Simulation summary

barium metaantimonate in P-31m, trigonal / PET-OMat-S (machine-learned potential) / average κL at room temperature: 6.946 W/m·K / κph(300 K) perpendicular to the c axis: 8.555 W/m·K / κph ∥ c at room temperature: 3.728 W/m·K / average κL at room temperature (isotopically pure): 6.992 W/m·K
2H-silver gallate / PET-MAD-S 1.6 (machine-learned potential) / average κL at room temperature: 20.23 W/m·K / κph(300 K) perpendicular to the c axis: 19.31 W/m·K / κph ∥ c at room temperature: 22.06 W/m·K / average κL at room temperature (isotopically pure): 20.47 W/m·K
carborundum in P3m1, trigonal / PET-OMAD-S (machine-learned potential) / average κL at room temperature: 303.0 W/m·K / κph(300 K) perpendicular to the c axis: 344.6 W/m·K / κph ∥ c at room temperature: 220.0 W/m·K / average κL at room temperature (isotopically pure): 339.9 W/m·K; vs measured: SiC (4H, P63mc): thermal conductivity 345 W/(m K) (single crystal, along c, 300 K, semi-insulating); SiC (6H, P63mc): thermal conductivity 490 W/(m K) (single crystal, in the basal plane, 300 K, high purity); SiC (phase not stated): thermal conductivity 490 W/(m K) (approximate)
indium monophosphide / DFT (PBEsol) / average κL at room temperature: 66.46 W/m·K / average κL at room temperature (isotopically pure): 67.20 W/m·K; vs measured: thermal conductivity 70 W/(m K) (cubic)
Zn2SeTe in P-4m2, +3% uniaxial strain along [001] / PET-MAD-S 1.6 (machine-learned potential) / average κL at room temperature: 14.41 W/m·K / κph(300 K) perpendicular to the c axis: 14.42 W/m·K / κph ∥ c at room temperature: 14.38 W/m·K / average κL at room temperature (isotopically pure): 15.09 W/m·K
rock-salt CaS in Fm-3m, -1.6% biaxial strain in the (111) plane / PET-OMat-S (machine-learned potential) / average κL at room temperature: 26.19 W/m·K / κph(300 K) perpendicular to the c axis: 26.20 W/m·K / κph ∥ c at room temperature: 26.16 W/m·K / average κL at room temperature (isotopically pure): 28.21 W/m·K
ordered Cd0.5Hg0.5S in P3m1, trigonal, at 2 GPa / PET-OMAD-S (machine-learned potential) / average κL at room temperature: 1.443 W/m·K / κph(300 K) perpendicular to the c axis: 1.590 W/m·K / κph ∥ c at room temperature: 1.150 W/m·K / average κL at room temperature (isotopically pure): 1.458 W/m·K
Sr2ZnN2 in I4/mmm, tetragonal / PET-OMat-S (machine-learned potential) / average κL at room temperature: 4.886 W/m·K / κph(300 K) perpendicular to the c axis: 4.290 W/m·K / κph ∥ c at room temperature: 6.079 W/m·K / average κL at room temperature (isotopically pure): 4.981 W/m·K
alpha-gallium(III) fluoride / DFT (PBEsol) (remark: doubtful) / average κL at room temperature: 9.311 W/m·K / κph(300 K) perpendicular to the c axis: 8.019 W/m·K / κph ∥ c at room temperature: 11.89 W/m·K / average κL at room temperature (isotopically pure): 9.335 W/m·K
NaZnAs in P4/nmm / PET-OMAD-S+D3(BJ) (machine-learned potential) / average κL at room temperature: 3.548 W/m·K / κph(300 K) perpendicular to the c axis: 4.056 W/m·K / κph ∥ c at room temperature: 2.533 W/m·K / average κL at room temperature (isotopically pure): 3.575 W/m·K
zinc blende aluminum monophosphide in F-43m, cubic, -1% uniaxial strain along [111] / PET-OMAD-S (machine-learned potential) / average κL at room temperature: 87.66 W/m·K / κph(300 K) perpendicular to the c axis: 89.29 W/m·K / κph ∥ c at room temperature: 84.41 W/m·K / average κL at room temperature (isotopically pure): 87.66 W/m·K; vs measured: unstrained AlP (cubic, F-43m): thermal conductivity 92 W/(m K); unstrained AlP (zincblende, F-43m): thermal conductivity 0.9 W/(cm K), thermal conductivity 90 W/(m K) (298 K)
rutile MgF2 in P42/mnm, at 2 GPa / PET-OMat-S (machine-learned potential) / average κL at room temperature: 19.50 W/m·K / κph(300 K) perpendicular to the c axis: 16.26 W/m·K / κph ∥ c at room temperature: 26.00 W/m·K / average κL at room temperature (isotopically pure): 19.78 W/m·K; vs measured: MgF2 (P42/mnm) at ambient pressure: thermal conductivity 15 W/(m K) (293 K), thermal conductivity 21 W/(m K) (single crystal, in the basal plane), thermal conductivity 0.21 W/(cm K) (single crystal, along c, at 273 or 293 K)
rock-salt CaSe in Fm-3m / PET-MAD-S 1.6 (machine-learned potential) / average κL at room temperature: 14.74 W/m·K / average κL at room temperature (isotopically pure): 15.95 W/m·K
2H-CuGaO2 in P63/mmc / PET-OMat-S (machine-learned potential) / average κL at room temperature: 17.23 W/m·K / κph(300 K) perpendicular to the c axis: 14.92 W/m·K / κph ∥ c at room temperature: 21.84 W/m·K / average κL at room temperature (isotopically pure): 17.45 W/m·K
BaMg2P2 in P-3m1, trigonal / PET-MAD-S 1.6+D3(BJ) (machine-learned potential) / average κL at room temperature: 6.943 W/m·K / κph(300 K) perpendicular to the c axis: 7.332 W/m·K / κph ∥ c at room temperature: 6.166 W/m·K / average κL at room temperature (isotopically pure): 7.061 W/m·K
ordered Al0.75In0.25P in P-43m, cubic / DFT (PBEsol) / average κL at room temperature: 29.52 W/m·K / average κL at room temperature (isotopically pure): 29.59 W/m·K